With DFT (PBEsol), we obtain for HfZr5N5 in P-1 a density of states within about 0.4 eV of the Fermi level of 0.375 states/eV per atom.
With r2SCAN meta-GGA, we obtain for Cr_Al (next to 6 Al and 8 Ru) in Ru₂Al₃ in I4/mmm (1 out of 15) a density of states within about 0.4 eV of the Fermi level of 0.367 states/eV per atom, a spin polarisation near the Fermi level of 15.30 %, a net spin moment of the cell of 2.608 μB and a largest spin moment on one atom of 2.666 μB.
Calculations on neutral v_Rb in elpasolite Rb₂NaVF₆ (supercell size: 30 atoms) with AM05 yield a density of states within about 0.4 eV of the Fermi level of 0.434 states/eV per atom, a spin polarisation near the Fermi level of 100 %, a net spin moment of the cell of 5 μB and a largest spin moment on one atom of 1.634 μB.
With r2SCAN+SOC, we obtain for Ca_Sr (8-fold site) in Sr₃PdP₄ in Immm (1 out of 12) a density of states within about 0.4 eV of the Fermi level of 0.257 states/eV per atom.
With DFT (PBEsol), we obtain for Mo substituting for Ta in TaNb2Al in P4/mmm (1 in 8) a density of states within about 0.4 eV of the Fermi level of 0.700 states/eV per atom.
Calculations on neutral V_Al (next to 8 Al, 2 Nb and 2 Ti) in TiNbAl₆ in C2/m (supercell size: 24 atoms) with DFT (PBEsol) yield a density of states within about 0.4 eV of the Fermi level of 0.491 states/eV per atom.
Calculations on Mo₃Al₈ in C2/m with SOGGA11 (remark: doubtful: the average over energy may be far from the value at the Fermi level itself, and can even change the other way) yield a density of states within about 0.4 eV of the Fermi level of 0.186 states/eV per atom.
Calculations on MgSc5Se6 in C2/m with DFT (PBEsol) yield a density of states within about 0.4 eV of the Fermi level of 0.540 states/eV per atom.
With HSE06 hybrid DFT, we obtain for Sr₂Ca₂La₄In₇Sn in Cm (two dopants in close proximity) a density of states within about 0.4 eV of the Fermi level of 0.522 states/eV per atom.
Calculations on ZrSnPt₃Se₁₀ in P3m1 with GFN1-xTB (tight binding) yield a density of states within about 0.4 eV of the Fermi level of 0.443 states/eV per atom.
Calculations on Zr₃NbS₈ in R3̄m with rVV10 yield a density of states within about 0.4 eV of the Fermi level of 0.352 states/eV per atom, a shear modulus (Hill average) of 19.31 GPa, a Young's modulus (Hill average) of 49.93 GPa, an elastic constant C11 of 130.5 GPa, an elastic constant C12 of 28.02 GPa and an elastic constant C13 of 13.99 GPa.
Calculations on TiMo₃S₆Se₂ in Pm with HSEsol yield a density of states within about 0.4 eV of the Fermi level of 0.201 states/eV per atom.
Calculations on MnWN₂ in P6₃/mmc with AM05 yield a density of states within about 0.4 eV of the Fermi level of 0.435 states/eV per atom, a spin polarisation near the Fermi level of -5.48 % and a largest spin moment on one atom of 2.308 μB.
With DFT (PBEsol), we obtain for Zr substituting for Ta in Ta2IrGa3 in P63/mmc (1 in 12) a density of states within about 0.4 eV of the Fermi level of 0.509 states/eV per atom.
With r2SCAN meta-GGA, we obtain for Cu_Au in Nb₂AuC in R3̄m (1 out of 7) a density of states within about 0.4 eV of the Fermi level of 0.501 states/eV per atom.
Calculations on Sr₃Mg₂ in P4/mbm with MS1 yield a density of states within about 0.4 eV of the Fermi level of 1.040 states/eV per atom.
Calculations on Ba2Cu2PAs in Amm2 with AM05 yield a density of states within about 0.4 eV of the Fermi level of 0.202 states/eV per atom.
With DFT (PBEsol), we obtain for Al_Pd in Pd₂B in Pnnm (1 out of 16) a density of states within about 0.4 eV of the Fermi level of 0.240 states/eV per atom.
Calculations on Si_Ti in δ′-dititanium nitride (x_Si = 12.5%) with rev-vdW-DF2 yield a density of states within about 0.4 eV of the Fermi level of 0.536 states/eV per atom.
With HSE12s, we obtain for neutral V_Hf (11-fold site) in Hf₂Ge in P6̄2m (supercell size: 27 atoms) a density of states within about 0.4 eV of the Fermi level of 0.527 states/eV per atom.
With LAK, we obtain for Pb_Al (next to 6 Al and 6 Co) in Co₂Al₅ in P6₃/mmc (1 out of 20) a density of states within about 0.4 eV of the Fermi level of 0.288 states/eV per atom.
Calculations on a neutral Zr vacancy (8-fold site) in Ni2Zr3Ge4 in C2/m (27-atom cell) with r2SCAN meta-GGA yield a density of states within about 0.4 eV of the Fermi level of 0.484 states/eV per atom.
Calculations on Ba₂Ag₃Al₄Sn in C222 with MS1 yield a density of states within about 0.4 eV of the Fermi level of 0.525 states/eV per atom.
With HSE12s, we obtain for a neutral H interstitial in Ba2Au4Zn3Ga in P-4m2 (30-atom cell) a density of states within about 0.4 eV of the Fermi level of 0.385 states/eV per atom.
With v2-sregTM, we obtain for neutral v_Ta in HfTaV₂Ge₂ in P4mm (supercell size: 24 atoms) a density of states within about 0.4 eV of the Fermi level of 0.545 states/eV per atom.
With DFT-LDA, we obtain for In substituting for Ti (6-fold site) in Ti2Ni in Fd-3m (1 in 16) a density of states within about 0.4 eV of the Fermi level of 1.411 states/eV per atom.
Calculations on As_Si (site 4 of 5) in ordered WGe₀.₂₅Si₁.₇₅ in P4mm (1 out of 28) with SOGGA yield a density of states within about 0.4 eV of the Fermi level of 0.159 states/eV per atom.
With r2SCAN+SOC, we obtain for a neutral As interstitial in Pb2AsI in R3m (28-atom cell) a density of states within about 0.4 eV of the Fermi level of 0.179 states/eV per atom.
With DFT (PBEsol), we obtain for neutral Hfᵢ in HfMoN₂ in P6̄m2 (supercell size: 32 atoms) a density of states within about 0.4 eV of the Fermi level of 0.391 states/eV per atom.
Calculations on Zr₆C₅ in C2/m with r2SCAN meta-GGA yield a density of states within about 0.4 eV of the Fermi level of 0.255 states/eV per atom.
With TASK, we obtain for Ir₂AgZn₉ in P4/mmm a density of states within about 0.4 eV of the Fermi level of 0.259 states/eV per atom.
Calculations on LaIr2Ge2 in P4/nmm with SOGGA yield a density of states within about 0.4 eV of the Fermi level of 0.549 states/eV per atom.